Computed values

La₁₀Si₈O₃ (P6/mmm) (r2SCAN-relaxed structure) was studied in r2SCAN + Boltzmann transport with a constant mean free path (remark: this method missed its lab check; the bands' parts of the mean Hall coefficient nearly cancel, so unequal scattering could change even its sign), where its apparent carrier concentration from the magnitude of the mean Hall coefficient at 295 K equals 1.40 ×10²² cm⁻³ and its Hall mobility per nanometre of carrier mean free path (T = 295 K) equals 1.22 cm² V⁻¹ s⁻¹.

ZrCo3B2 (R-3m) (r2SCAN structure) was studied in r2SCAN+SOC + Boltzmann transport with a constant mean free path (remark: the same calculation in r2SCAN missed its lab check; so anisotropic that a polycrystal's value can lie far from the mean), where its apparent carrier concentration from the magnitude of the mean Hall coefficient at 295 K equals 4.36 ×10²² cm⁻³ and its Hall mobility per nanometre of carrier mean free path (T = 295 K) equals 0.823 cm² V⁻¹ s⁻¹.

Within HSE06 + Boltzmann transport with a constant mean free path, Ti₅Al₂C₃ MAX phase (r2SCAN-relaxed structure) (remark: the same calculation in r2SCAN missed its lab check; so anisotropic that a polycrystal's value can lie far from the mean) is found to have an apparent carrier concentration from the magnitude of the mean Hall coefficient at 295 K of 3.02 ×10²² cm⁻³ and a Hall mobility per nanometre of carrier mean free path (T = 295 K) of 1.08 cm² V⁻¹ s⁻¹.

Zr₃Rh₅ (Cmcm) (relaxed using the r2SCAN functional, b the shortest axis and a the longest) was studied in LAK + Boltzmann transport with a constant mean free path (remark: the same calculation in r2SCAN missed its lab check), where its apparent carrier concentration from the magnitude of the mean Hall coefficient at 295 K equals 15.5 ×10²² cm⁻³ and its Hall mobility per nanometre of carrier mean free path (T = 295 K) equals 0.159 cm² V⁻¹ s⁻¹.

TiOsGe (Ima2) (r2SCAN structure, axes c < a < b) was studied in r2SCAN+SOC + Boltzmann transport with a constant mean free path (remark: the same calculation in r2SCAN missed its lab check; the mean Hall coefficient's sign depends on the scattering that is assumed; so anisotropic that a polycrystal's value can lie far from the mean), where its apparent carrier concentration from the magnitude of the mean Hall coefficient at 295 K equals 3.83 ×10²² cm⁻³ and its Hall mobility per nanometre of carrier mean free path (T = 295 K) equals 0.330 cm² V⁻¹ s⁻¹.

Within r2SCAN + Boltzmann transport with a constant mean free path, CsCl-type LiAg (Pm3̄m) (r2SCAN-relaxed structure) (remark: this method missed its lab check) is found to have an apparent carrier concentration from the magnitude of the mean Hall coefficient at 295 K of 5.14 ×10²² cm⁻³ and a Hall mobility per nanometre of carrier mean free path (T = 295 K) of 1.25 cm² V⁻¹ s⁻¹.

Within r2SCAN + Boltzmann transport with a constant mean free path, LiRhGa2 (Fm-3m) (r2SCAN structure) (remark: this method missed its lab check) is found to have an apparent carrier concentration from the magnitude of the mean Hall coefficient at 295 K of 11.0 ×10²² cm⁻³ and a Hall mobility per nanometre of carrier mean free path (T = 295 K) of 0.694 cm² V⁻¹ s⁻¹.

Cu2SnTe3 (Imm2) (r2SCAN structure, axes a < c < b) was studied in r2SCAN + Boltzmann transport with a constant mean free path (remark: this method missed its lab check; without dispersion, so weakly bound layers or chains may lie too far apart; its Fermi surface is small, so slight doping could change this greatly; it has a gap, or nearly one, in some functional, so may be no metal; the bands' parts of the mean Hall coefficient nearly cancel, so unequal scattering could change even its sign; so anisotropic that a polycrystal's value can lie far from the mean), where its apparent carrier concentration from the magnitude of the mean Hall coefficient at 295 K equals 0.178 ×10²² cm⁻³ and its Hall mobility per nanometre of carrier mean free path (T = 295 K) equals 1.44 cm² V⁻¹ s⁻¹.